Simulation summary

According to DFT-r2SCAN, Zr₅Fe₂Sb [I4/mcm] has a magnetic moment of 0.00 μ_B/atom.
According to DFT-r2SCAN, MoMn₄Zn [F4̄3m] has a magnitude of e²qQ/h at the Mn site of 28.8 MHz, a highest Mn NQR frequency of 7.94 MHz, an EFG V_zz (Zn) of -0.48 ×10²¹ V/m², a η_Q(Zn) of 0.00, a magnitude of e²qQ/h at the Zn site of 1.42 MHz and a highest Zn NQR frequency of 0.427 MHz.
At the r2SCAN+rVV10 level, RbHg₂F [Cmcm] shows a m_e* of 0.40 m_e.
According to r2SCAN+U, NaPuF₅ [P1̄] has a distance to the convex hull of 61 meV/atom and a ρ_calc of 6.14 g/cc.
According to r2SCAN+rVV10, AuScSnSe₃ [Pnma] has a distance to the convex hull of 46 meV/atom, an atomisation energy per atom of 4.23 eV per atom, a ρ_calc of 6.76 g/cc and a SOC-corrected formation energy of -0.960 eV per atom.
According to DFT-r2SCAN, SrPdPt₂ [R3̄m] has a heat of formation of -0.74 eV per atom.
According to DFT-HSE06, Cr₂Ti₃Nb(PO₄)₆ [P1] has a calculated direct band gap of 1.36 eV.
According to r2SCAN+rVV10 shifted to the HSE06 gap, CsNpSn₂Br₈ [P1̄] has a n_∞ of 1.98, an electronic dielectric constant of 3.90, an optical constant n at 589 nm of 2.05, an optical birefringence (λ → ∞) of 0.114, a birefringence at 589 nm of 0.142 and a constringence of 16.